* InGaZnO4 quenched into the amorphous state at 270 K ps⁻¹, O atom (bonded to 1 Ga and 2 Zn; 3.57 Å from the defect) at an O vacancy (charge 0; the missing O was bonded to 2 In and 1 Zn; nearest metals Zn at 1.7 Å, In at 1.9 Å, In at 2.4 Å, Zn at 2.9 Å and Zn at 3.1 Å): LAK on r2SCAN geometries (remark: such values missed their lab check; a learned potential made the glass) C_Q (e²qQ/h) of ¹⁷O 4.83 MHz